First-principles data

| compound | space group | case | method | remark | result |
|---|---|---|---|---|---|
| (201)/[010] symmetric tilt GB of rutile TiO2 | - | - | DFT-HSE06 | not checked against measurements; may depend on the cell's size | grain boundary energy 1.015 J m-2 |
| cubic PtAl intermetallic | P213, No. 198 | free-standing 0.87 nm diameter [100] nanowire, 20 atoms/cell, cell formula Al10Pt10 | PBEsol on rescaled r2SCAN geometries | - | electronic density of states at the Fermi energy, N(E_F) 0.304 states/(eV atom) |
| CuAl2 | I4/mcm | He migration by the interstitial mechanism | DFT-r2SCAN | not checked against measurements | migration energy E_m along [001] excluding zero-point energy 0.60 eV; zero-point-corrected activation energy for migration in the [001] direction 0.58 eV |
| Pca2_1 Hf0.5Zr0.5O2 (001) slab in vacuum (6 cation layers) | - | c is the polar axis, cation planes alternate between Hf and Zr, top and bottom surfaces each have 1 O replaced by 1 × 2 Cl per cell (26 Å²), face names follow the as-cut polarization | r2SCAN+rVV10 | not checked against measurements; the film left that phase as it relaxed, and what it became depends on the search | area-normalized excess energy ΔE/2A (average of both faces, relative to the crystal and free HCl and H2O at 0 K) 1.229 J m-2; E_rel w.r.t. bulk monoclinic P21/c, HCl(g) and H2O(g) at 0 K 377.4 meV per cation; vacuum level offset ΔE_vac (positive polar face minus negative polar face) -0.07 eV |
| CCCC* → CCC* + C* on Rh(211) | - | - | r2SCAN+rVV10//rev-vdW-DF2 | not checked against measurements; the slab's lower magnetic state isn't used | reaction energy with each species adsorbed separately -0.45 eV |
| aqueous-phase complexation reaction WO2(OH)2(H2O)2 + C2H6O2 ⇌ WO2(C2H5O2)(OH)(H2O) + 2 H2O | - | ligand, in any protonation state: ethylene glycol | DLPNO-CCSD(T)/CBS//B3LYP-D4 plus ωB97M-V/SMD solvation with no outer waters | not checked against measurements, and ωB97M-V/SMD's mean absolute error on binding constants is 8.1 log units | decimal logarithm of the equilibrium constant K at 25 °C 3.9 |
| S + Ta system (two neutral atoms in free space) | - | lowest-energy state found, ratio of the interatomic potential to the unscreened nuclear repulsion | scalar-relativistic r2SCAN | not checked against measurements | screening function at r = 0.6 Å 0.0313; screening function at r = 0.7 Å 0.0215; screening function at r = 0.8 Å 0.0151 |
| adsorbate-free W(110) | - | Cl atom (bonded to 3 W of the surface) of the adsorbed product of the step MoCl5 → MoCl4* + Cl*, surface coverage 0.88 nm⁻² | RPBE ΔSCF on r2SCAN+rVV10 geometries | not checked against measurements; the product may have lower forms | ΔBE(Cl 2p3/2) vs. Cl bonded to H in HCl(g) (adsorbate-free surface work function Φ added) -3.15 eV |
| CsCl-type ScRu | - | - | TASK | not checked against measurements | ballistic conductance per unit area across the (001) plane 1.02 ×10¹⁵ S/m²; ballistic conductance per unit area across the (110) plane 1.16 ×10¹⁵ S/m²; ballistic conductance per unit area across the (111) plane 1.22 ×10¹⁵ S/m²; orientation-averaged ballistic conductance per unit area 1.14 ×10¹⁵ S/m² |
| amorphous SiO2 with 4.1 OH per 100 Å² of surface | - | reaction O-H* + MoO2Br2 → O-MoO2Br* + HBr at a full inhibitor layer of (dimethylamino)trimethylsilane (bound by SiMe3(NMe2) + H* → SiC3H9* + C2H7N; 2.8 per nm²), less one molecule per cell,, in-plane cell area 1.45 nm² | r2SCAN+rVV10 | one patch of a glass that a learned potential made; the slab has a lower form | Bader charge of the reacting O atom at the transition state -1.39 e; Bader charge of the reacting H atom at the transition state 0.45 e; Bader charge of the reacting Mo atom at the transition state 2.48 e; Bader charge of the reacting Br atom at the transition state -0.48 e |
| zinc-blende indium phosphide | F-43m, No. 216 | zirconium incorporated on the indium sublattice (ZrIn) | DD-RSH-CAM | - | d_NN(Zr–P) at q = +1 2.51 Å; off-center displacement of Zr (charge state +1) 0.10 Å |
| Si(100)-(2×1), with one H on each dimer atom | - | C atom (in C10H10Ni; bonded to H, 2 C and Ni; one of 8 alike) of reacted NiCp2 (inserted into a surface Si-Si bond), coverage 0.85 per nm² | HSE06 ΔSCF on r2SCAN+rVV10 geometries | its lab check passed, but had no case like this; other products may be lower | C 1s binding energy (referenced to the vacuum level of the adsorbate-free surface, calibrated to one measured line) 289.28 eV |
| AlH(CH3) adsorbed on Al/Sc-terminated Al3Sc(111) precovered with 16.4 Al per nm² | - | 1.16 nm² cell | rev-vdW-DF2 | the surface itself rearranges; an adsorbed state may be short-lived | adsorption-induced work function change -0.05 eV; highest-frequency harmonic mode of the adsorbate 3012 cm-1 |
| decomposition of surface-bound CCCH2O to surface-bound CH2CC and oxygen adatom on Cu(111) | - | - | rev-vdW-DF2 | not checked against measurements | reaction energy with each species adsorbed separately 0.21 eV |
| the gas-phase reaction Cu(thd) → Cu + thd | - | thd: 2,2,6,6-tetramethyl-3,5-heptanedionato | a collision-limit estimate on ωB97M(2)//PBE0-D3(BJ) | not checked against measurements | log10 of the upper limit to the high-pressure-limit rate constant (s⁻¹) at 200 °C -21.1; log10 of the upper limit to the high-pressure-limit rate constant (s⁻¹) at 300 °C -14.3; log10 of the upper limit to the high-pressure-limit rate constant (s⁻¹) at 400 °C -9.4 |
| the 180° domain wall on (31-40) in wurtzite GaP | - | an IDB* with a kink every 3½ cells, whose step moves those kinks, at -3% biaxial strain across the polar axis | HSE06 on r2SCAN+rVV10 geometries | not checked against measurements | E_DW 320.5 mJ/m²; Peierls energy barrier for one-step translation of the whole domain wall 168.3 mJ/m² |
| an isolated pair of neutral Cd and Sn atoms | - | lowest electronic state found, spin-unrestricted | scalar-relativistic r2SCAN | - | expectation value of the total spin-squared operator S² at r = 0.8 Å 0.00; expectation value of the total spin-squared operator S² at r = 0.9 Å 0.00; expectation value of the total spin-squared operator S² at r = 1 Å 0.00; expectation value of the total spin-squared operator S² at r = 1.1 Å 0.00; expectation value of the total spin-squared operator S² at r = 1.2 Å 2.01; expectation value of the total spin-squared operator S² at r = 1.3 Å 2.01 |
| amorphous WO3 with 4.1 × 10¹⁴ OH/cm² (model of W native oxide) | - | reaction C2H5O* → C2H4 + O* + H* at a full inhibitor layer of ethanol (bound by EtOH + OH* → C2H5O* + H2O; 3.4 per nm²), in-plane cell area 1.46 nm² | r2SCAN+rVV10 | may be too low, as electrons probably enter the slab's coarsely sampled conduction band; one patch of a glass that a learned potential made | H–O separation at the saddle point for the bond that forms 1.37 Å; d_TS(O–C) of the bond cleaved in the reaction 2.11 Å; d_TS(C–H) of the bond cleaved in the reaction 1.26 Å; lower bound on the saddle-point imaginary frequency 712 cm-1 |
| β-silicon nitride | - | indium incorporated on the silicon sublattice (InSi), defect charge -3, off-center In resembling an interstitial next to a vacancy, scattering by free carriers excluded, 1e20 defects per cm³ | PBEsol (partly with r2SCAN force constants) + T-matrix and Boltzmann transport | the same calculation in r2SCAN missed its lab check on dopants that give free carriers; this method makes the pure crystal's conductivity far too high | avg. phonon-defect scattering rate (ΔM only, f = 2 THz) 2.0 ns⁻¹; avg. phonon-defect scattering rate (ΔM only, f = 3 THz) 18 ns⁻¹; avg. phonon-defect scattering rate (ΔM only, f = 4 THz) 73 ns⁻¹; avg. phonon-defect scattering rate (ΔM only, f = 6 THz) 160 ns⁻¹; avg. phonon-defect scattering rate (ΔM only, f = 8 THz) 80 ns⁻¹; avg. phonon-defect scattering rate (ΔM only, f = 12 THz) 61 ns⁻¹ |
| substitutional Al at a Si dangling-bond site back-bonded to three N atoms near the SiO2/Si3N4 interface | - | 2.0 Å into the a-Si3N4 from interface 1 | HISS | one site in one model; the glass itself may hold the carrier; the same calculation in HSE06 missed its lab check | ε(-1/-3) − E_VBM, a-Si3N4 4.86 eV |
| NH2 overlayer on C54 TiSi2(131) (mixed Si/Ti termination, a < b < c) | - | slab cell with a surface area of 1.11 nm² | rev-vdW-DF2 | not checked against measurements; the surface itself rearranges | E_form per adsorbate (mean, 11.8 nm⁻², reference states NH3(g), H2(g)) -0.49 eV |
| the gas-phase reaction TaCl4(OiPr) → TaHCl4 + Me2CO | - | - | PBE0-D3(BJ) | not checked against measurements; the saddle lies below the separated products; a structure keeps a stray imaginary mode | ΔH‡ (298 K), one step 164.1 kJ mol⁻¹; entropy of activation at 298 K and 1 bar (one step) -8 J/(mol K) |
| an isolated pair of neutral Cl and Ba atoms | - | lowest electronic state found, relative to the separate atoms | scalar-relativistic LDA | not checked against measurements | interatomic potential at 0.6 Å 948.1 eV; interatomic potential at 0.7 Å 571.9 eV; interatomic potential at 0.8 Å 370.8 eV; interatomic potential at 0.9 Å 250.1 eV; interatomic potential at 1 Å 171.6 eV; interatomic potential at 1.1 Å 118.0 eV |
| CHCHCH adsorbed on Al/Rh-terminated RhAl(110) | - | - | rev-vdW-DF2 | - | adsorbate net charge from Bader charge analysis -1.27 e; work function change upon adsorption at one adsorbate per 1.01 nm² -0.42 eV; highest-frequency harmonic mode of the adsorbate 3011 cm-1 |